Simulation summary

compound  theory  remark  result
CH2C(C)CH2* + O* → CH2C(C)CH* + OH* on Mo(111)  harmonic transition-state theory on optB88-vdW//rev-vdW-DF2  the same calculation in rev-vdW-DF2 missed its lab check on barriers  base-10 logarithm of the per-site forward rate constant in s⁻¹ at 200 °C and unit coverages 3.9; base-10 logarithm of the per-site forward rate constant in s⁻¹ at 300 °C and unit coverages 5.4; base-10 logarithm of the per-site forward rate constant in s⁻¹ at 400 °C and unit coverages 6.5; base-10 logarithm of the per-site reverse rate constant in s⁻¹ at 300 °C and unit coverages 7.1
surface reaction CH3CH(CH3)OH_ads → CH3CH(CH2)OH_ads + H_ads on single-crystal Rh(111)  harmonic transition-state theory on RPBE//rev-vdW-DF2  -  log10 of the forward rate coefficient in s⁻¹ at 200 °C 3.8; log10 of the forward rate coefficient in s⁻¹ at 300 °C 5.2; log10 of the forward rate coefficient in s⁻¹ at 400 °C 6.3; base-10 logarithm of the per-site reverse rate constant in s⁻¹ at 300 °C and unit coverages 7.5; log10 γ at 300 °C, γ = reaction probability per gas-surface collision -12.2